formula	symmetry	method	result
NdAlBi$_2$	C222$_1$	r2SCAN+rVV10	ρ 8.54 g/cm3; decomposition energy (negative if stable) 41 meV/atom; total density of states (TDOS) at E$_F$ 0.23 per eV per atom
CuSi$_3$	R$\bar{3}$m	r2SCAN meta-GGA	ρ 3.48 g/cm3; decomposition energy (negative if stable) 78 meV/atom; cohesive energy E$_c$ 4.42 eV/atom; total density of states (TDOS) at E$_F$ 0.08 per eV per atom
Zn2TiTe4	Pm	r2SCAN+rVV10	ρ 5.76 g/cm3; decomposition energy (negative if stable) 44 meV/atom; cohesive energy E$_c$ 3.23 eV/atom; total density of states (TDOS) at E$_F$ 0.17 per eV per atom
In2TeSe2	I41md	r2SCAN+rVV10	ρ 5.04 g/cm3; decomposition energy (negative if stable) 8 meV/atom; cohesive energy E$_c$ 3.20 eV/atom
Zn3GeO5	P21	r2SCAN meta-GGA	ρ 5.06 g/cm3; decomposition energy (negative if stable) 33 meV/atom; cohesive energy E$_c$ 4.19 eV/atom
Pd3H2	P-3m1	r2SCAN meta-GGA	ρ 10.72 g/cm3; decomposition energy (negative if stable) 33 meV/atom; cohesive energy E$_c$ 3.46 eV/atom; total density of states (TDOS) at E$_F$ 0.25 per eV per atom
Tl$_2$MoSe$_4$	I$\bar{4}$2m	r2SCAN meta-GGA	ρ 5.73 g/cm3; decomposition energy (negative if stable) 59 meV/atom; cohesive energy E$_c$ 3.32 eV/atom
SrSn2Se5	Cmcm	r2SCAN meta-GGA	ρ 5.56 g/cm3; decomposition energy (negative if stable) 80 meV/atom; cohesive energy E$_c$ 3.45 eV/atom
K$_2$Na$_3$B$_3$	P4/mmm	r2SCAN meta-GGA	ρ 1.21 g/cm3; decomposition energy (negative if stable) 70 meV/atom; cohesive energy E$_c$ 2.92 eV/atom; total density of states (TDOS) at E$_F$ 0.31 per eV per atom
half-Heusler LaPdBi	-	r2SCAN meta-GGA	ρ 9.09 g/cm3; cohesive energy E$_c$ 4.54 eV/atom
Sr2LaGaS5	P-1	r2SCAN meta-GGA	ρ 3.90 g/cm3; decomposition energy (negative if stable) 80 meV/atom; cohesive energy E$_c$ 4.77 eV/atom
YAlB$_4$	Cmmm	r2SCAN meta-GGA	ρ 4.32 g/cm3; decomposition energy (negative if stable) 15 meV/atom; cohesive energy E$_c$ 5.95 eV/atom; total density of states (TDOS) at E$_F$ 0.12 per eV per atom